Simulation summary

* a-In-Ga-Zn-O (In:Ga:Zn = 3:1:1) containing an H_i defect, realization no. 6 of the 168-atom cell, electron chemical potential at the CBM, atomic reference ½H₂: HSE06 (relaxed in HSE06) (remark: a learned potential made the glass; not checked against measurements) defect formation energy at the lowest-energy site, q = +1 -1.22 eV, formation energy E_f at the most favorable site for charge -1, with the -1 state restricted to the hydride 1.06 eV, ΔE_f of OH adjacent to two trapped electrons at its lowest-energy site (q = -1) -0.03 eV
* an O vacancy in amorphous InGaZnO4 (cooled at 3 K/ps), 168-atom sample no. 8, Fermi level at the conduction band minimum, against ½O2: HSE06 hybrid DFT (remark: a learned potential made the glass; not checked against measurements) defect formation energy at the lowest-energy site, q = 0 2.59 eV
* a-In-Ga-Zn-O (In:Ga:Zn = 10:1:1) containing an H_i defect, realization no. 3 of the 177-atom cell, electron chemical potential at the CBM, atomic reference ½H₂: HSE06 hybrid DFT (remark: a learned potential made the glass; not checked against measurements) defect formation energy at the lowest-energy site, q = +1 -1.64 eV, formation energy E_f at the most favorable site for charge -1, with the -1 state restricted to the hydride 0.87 eV, ΔE_f of OH adjacent to two trapped electrons at its lowest-energy site (q = -1) 0.69 eV
* oxygen vacancy in amorphous In–Ga–Zn–O (In:Ga:Zn = 3:2:1), realization no. 2 of the 174-atom cell, electron chemical potential at the CBM, atomic reference ½O₂: DD-PBE0 (remark: a learned potential made the glass; not checked against measurements; corrected for the glass's own relaxation) defect formation energy at the lowest-energy site, q = +2 2.32 eV
* oxygen vacancy in amorphous In–Ga–Zn–O (In:Ga:Zn = 4:1:1), realization no. 7 of the 174-atom cell, electron chemical potential at the CBM, atomic reference ½O₂: r2SCAN meta-GGA (remark: a learned potential made the glass; not checked against measurements) defect formation energy at the lowest-energy site, q = +2 1.51 eV
* interstitial H in non-crystalline In-Zn oxide of metal ratio In:Zn = 2:1, realization no. 5 of the 168-atom cell, electron chemical potential at the CBM, atomic reference ½H₂: HISS (remark: a learned potential made the glass; not checked against measurements) defect formation energy at the lowest-energy site, q = +1 -1.27 eV, formation energy E_f at the most favorable site for charge -1, with the -1 state restricted to the hydride 0.28 eV
* an O vacancy in amorphous In-Ga-Zn oxide (In:Ga:Zn = 3:1:2), 168-atom sample no. 4, Fermi level at the conduction band minimum, against ½O2: r2SCAN meta-GGA (remark: a learned potential made the glass; not checked against measurements; corrected for the glass's own relaxation) defect formation energy at the lowest-energy site, q = +2 1.38 eV, defect formation energy at the lowest-energy site, q = 0 2.14 eV
* oxygen vacancy in amorphous In–Ga–Zn–O (In:Ga:Zn = 1:3:6), realization no. 3 of the 154-atom cell, electron chemical potential at the CBM, atomic reference ½O₂: DD-PBE0 (remark: a learned potential made the glass; not checked against measurements) defect formation energy at the lowest-energy site, q = +2 4.10 eV, defect formation energy at the lowest-energy site, q = 0 2.82 eV
* a-In-Ga-Zn-O (In:Ga:Zn = 2:1:3) containing an H_i defect, realization no. 3 of the 162-atom cell, electron chemical potential at the CBM, atomic reference ½H₂: r2SCAN meta-GGA (remark: a learned potential made the glass; not checked against measurements; includes a lasting rearrangement of the glass) ΔE_f of OH adjacent to two trapped electrons at its lowest-energy site (q = -1) 0.31 eV
* V_O in a-In-Ga-O (In:Ga = 3:1), realization no. 1 of the 180-atom cell, electron chemical potential at the CBM, atomic reference ½O₂: DD-PBE0 (remark: a learned potential made the glass; not checked against measurements; corrected for the glass's own relaxation) defect formation energy at the lowest-energy site, q = 0 2.25 eV
* V_O in a-In-Zn-O (In:Zn = 5:1), realization no. 4 of the 174-atom cell, electron chemical potential at the CBM, atomic reference ½O₂: HSE06 (relaxed in HSE06) (remark: a learned potential made the glass; not checked against measurements) defect formation energy at the lowest-energy site, q = +2 1.12 eV, defect formation energy at the lowest-energy site, q = 0 2.13 eV
* V_O in a-Ga-Zn-O (Ga:Zn = 1:2), realization no. 6 of the 156-atom cell, electron chemical potential at the CBM, atomic reference ½O₂: DD-PBE0 (remark: a learned potential made the glass; not checked against measurements) defect formation energy at the lowest-energy site, q = +2 4.68 eV
* interstitial H in non-crystalline In-Zn oxide of metal ratio In:Zn = 1:2, realization no. 5 of the 156-atom cell, electron chemical potential at the CBM, atomic reference ½H₂: HISS (remark: a learned potential made the glass; not checked against measurements; the trap may ionise in a larger cell; includes a lasting rearrangement of the glass) ΔE_f of OH adjacent to two trapped electrons at its lowest-energy site (q = -1) 0.24 eV
* V_O in a-In-Zn-O (In:Zn = 1:5), realization no. 3 of the 150-atom cell, electron chemical potential at the CBM, atomic reference ½O₂: HSE06 hybrid DFT (remark: a learned potential made the glass; not checked against measurements) defect formation energy at the lowest-energy site, q = 0 2.66 eV
* interstitial H in amorphous Ga-Zn oxide (Ga:Zn = 1:5), 150-atom sample no. 2, Fermi level at the conduction band minimum, against ½H2: HISS (remark: a learned potential made the glass; not checked against measurements) defect formation energy at the lowest-energy site, q = +1 -0.63 eV, formation energy E_f at the most favorable site for charge -1, with the -1 state restricted to the hydride -0.59 eV, ΔE_f of OH adjacent to two trapped electrons at its lowest-energy site (q = -1) -0.23 eV
* an O vacancy in amorphous Ga-Zn oxide (Ga:Zn = 5:1), 174-atom sample no. 1, Fermi level at the conduction band minimum, against ½O2: HSE06 hybrid DFT (remark: a learned potential made the glass; not checked against measurements) defect formation energy at the lowest-energy site, q = 0 2.75 eV
* an O vacancy in amorphous In-Ga oxide (In:Ga = 2:1), 180-atom sample no. 1, Fermi level at the conduction band minimum, against ½O2: DD-PBE0 (remark: a learned potential made the glass; not checked against measurements) defect formation energy at the lowest-energy site, q = +2 2.28 eV, defect formation energy at the lowest-energy site, q = 0 2.50 eV
* H interstitial in amorphous Ga₂O₃, realization no. 5 of the 180-atom cell, electron chemical potential at the CBM, atomic reference ½H₂: HSE06 hybrid DFT (remark: a learned potential made the glass; not checked against measurements; includes a lasting rearrangement of the glass) ΔE_f of OH adjacent to two trapped electrons at its lowest-energy site (q = -1) -0.61 eV
* interstitial H in non-crystalline In-Ga oxide of metal ratio In:Ga = 1:5, realization no. 3 of the 180-atom cell, electron chemical potential at the CBM, atomic reference ½H₂: DD-PBE0 (remark: a learned potential made the glass; not checked against measurements; includes a lasting rearrangement of the glass) ΔE_f of OH adjacent to two trapped electrons at its lowest-energy site (q = -1) -0.10 eV
* oxygen vacancy in amorphous In–Ga–Zn–O (In:Ga:Zn = 2:1:2), realization no. 3 of the 161-atom cell, electron chemical potential at the CBM, atomic reference ½O₂: HSE06 hybrid DFT (remark: a learned potential made the glass; not checked against measurements) defect formation energy at the lowest-energy site, q = +2 1.96 eV, defect formation energy at the lowest-energy site, q = 0 2.33 eV
* an O vacancy in amorphous In-Zn oxide (In:Zn = 1:1), mean over samples, Fermi level at the conduction band minimum, against ½O2: HSE06 (relaxed in HSE06) (remark: a learned potential made the glass; not checked against measurements) defect formation energy at the lowest-energy site, q = +2 1.57 eV, defect formation energy at the lowest-energy site, q = 0 2.23 eV
* oxygen vacancy in amorphous In–Ga–Zn–O (In:Ga:Zn = 2:1:1), realization no. 4 of the 171-atom cell, electron chemical potential at the CBM, atomic reference ½O₂: HISS (remark: a learned potential made the glass; not checked against measurements; corrected for the glass's own relaxation) defect formation energy at the lowest-energy site, q = +2 2.78 eV
* H interstitial in amorphous In₂O₃, realization no. 7 of the 180-atom cell, electron chemical potential at the CBM, atomic reference ½H₂: r2SCAN meta-GGA (remark: a learned potential made the glass; not checked against measurements; corrected for the glass's own relaxation) defect formation energy at the lowest-energy site, q = +1 -1.88 eV
* an O vacancy in amorphous Ga-Zn oxide (Ga:Zn = 2:1), 168-atom sample no. 5, Fermi level at the conduction band minimum, against ½O2: HSE06 (relaxed in HSE06) (remark: a learned potential made the glass; not checked against measurements) defect formation energy at the lowest-energy site, q = +2 3.47 eV